Compound & Space group & Case & Theory & Remark & Result & observed \\
\hline
Mg3Rh2NiIn3 & P-62m & - & r²SCAN+rVV10 & doubtful: the k-mesh, or the interpolation on it, may be too coarse & density of states within about 0.2 eV of the Fermi level 0.372 states/eV per atom & - \\
VNbO$_{4}$ & P2/c & S-on-O substitution (S$_{O}$) (next to 2 Nb and 1 V), 1/16 substitution & r²SCAN+rVV10 & doubtful: it includes the strain energy of another functional's geometry & substitution energy 4.1 eV & - \\
ordered Al$_{1.5}$Ga$_{0.5}$Se$_{2}$Te$_{0.5}$S$_{0.5}$ & Pm & - & DFT-HSE06 & - & volume 28 Å³ per atom & - \\
PtPdSe4 & C2/m & - & OFR2 & - & density of states within about 0.2 eV of the Fermi level 0.323 states/eV per atom & - \\
Zr$_{2}$SnS$_{6}$ & P$\bar{3}$m1 & Te-on-S substitution (TeS) (site 3 of 3), 1/24 substitution & HSE06+D3 & - & calculated widest gap near the Fermi level 1.132 eV; calculated gap between filled and empty levels 1.132 eV & - \\
RbTiSe$_{2}$ & - & slab model of the (001) surface, film thickness ~8 Å, plane indexed on the ordered lattice & SCAN+rVV10 & - & electron affinity 3.9 eV & - \\
Ba$_{8}$Ca (100) surface & I4/mmm & thickness t = 12.8 Å & DFT-r2SCAN & - & work function 2.3 eV & - \\
BaScAuS$_{3}$ & Cmcm & neutral vacant S site (VS) (3-fold site), 36 atoms per supercell & DFT-PBEsol & - & mean outward shift of the defect site's first shell of neighbours -0.666 Å; largest shift of a host atom 2.423 Å & - \\
AlN & Fm-3m & - & DFT (LDA) & - & calculated band gap 4.5 eV & AlN (hexagonal): band gap = 6.2 eV (300 K, direct) \\
CaCoNiGe$_{2}$ & I$\bar{4}$m2 & neutral vacant Co site (VCo), 25-atom cell, μ$_{i}$ = μ$_{i}$(pure element) & DFT-HSE06 & doubtful: it includes the strain energy of another functional's geometry & formation energy 0.8 eV & - \\
Cu$_{3}$V$_{2}$O$_{8}$ & P$\bar{1}$ & Hf-on-vanadium substitution (Hf$_{V}$), 1/4 substitution & DFT-PBEsol & doubtful: the cells may be in different spin or electronic states, so their differences needn't come from the stated change & density of states within about 0.4 eV of the Fermi level 0.336 states/eV per atom; largest spin moment on one atom 0.561 μB & - \\
SrO$_{3}$ (100) surface & Aea2 & thickness t = 17.6 Å & DFT-HSE06 & - & electron affinity 0.8 eV & - \\